| crystal | symmetry | method | result |
|---|---|---|---|
| LaBiIn2Se4 | P2/m | r2SCAN+rVV10 | energy above hull 158 meV/atom; cohesive energy 3.82 eV/atom; density 6.20 g/cm³; formation energy with spin-orbit coupling -0.931 eV/atom |
| Sr2BiPtO6 | C2/m | r2SCAN shifted to the HSE06 gap | refractive index at long wavelengths 2.35; electronic permittivity 5.52; refractive index at 589 nm 3.63; birefringence at long wavelengths 0.419; birefringence at 589 nm 3.132; onset of direct absorption at 1 per μm 1.87 eV |
| Y2CuSn | Amm2 | r2SCAN | permittivity at 633 nm (ε1) -2.4; permittivity at 633 nm (ε2) 16 |
| Mg2Pd5Si3 | Cmc2_1 | r2SCAN | mean Bader basin volume (Mg) 5.7 Å³; mean Bader basin volume (Pd) 19.7 Å³; mean Bader basin volume (Si) 13.9 Å³ |